{"compound": "cubic yttria", "system": "tungsten substitutional on yttrium (WY), site 8a, first shell 6 × O at 2.28 Å on average, μi = μi(elemental)", "method": "r²SCAN with HSE06 band edges", "remark": "not checked against measurements", "formation energy with Fermi level in mid gap [eV]": 4.88, "most stable charge with Fermi level in mid gap [e]": 2}
{"compound": "the gas-phase protolysis Ir(acac)(cod) + N2H4 → Ir(NH2NH)(cod) + Hacac", "system": "Hacac: acetylacetone (enol), acac: acetylacetonate, cod: 1,5-cyclooctadiene", "method": "ωB97M-V//ωB97X-D3(BJ)", "remark": "this method missed its lab check on activation energies; the saddle lies below the separated products", "activation enthalpy at 298 K (from separated reactants, singlet path) [kJ/mol]": 77.1}
{"compound": "amorphous HfO2 with 6.7 OH per nm²", "system": "O atom (bonded to C and Si, and to Hf of the surface; one of 2 alike) of intact adsorbed Si(OEt)4, coverage 0.84 per nm²", "method": "PBEsol ΔSCF on r²SCAN+rVV10 geometries", "remark": "not checked against measurements; one small patch, and a learned potential made the glass; a bond of the surface opens", "core-level O 1s binding-energy shift (relative to O bonded to C and Si in gaseous Si(OEt)4) [eV]": -0.38}
{"compound": "bare Ru(0001)", "system": "C atom (in C6H18N3Ti; bonded to 3 H and N; C-N 1.44 Å) of the adsorbed product of the step Ti(NMe2)4 → Ti(NMe2)3* + NMe2*, coverage 0.99 per nm²", "method": "PBEsol ΔSCF on r²SCAN+rVV10 geometries", "remark": "not checked against measurements; the product may have lower forms; the hole is probably overscreened in this small cell", "core-level C 1s binding-energy shift (relative to C bonded to 3 H and N in gaseous Ti(NMe2)4, after adding the adsorbate-free surface's work function) [eV]": -0.22}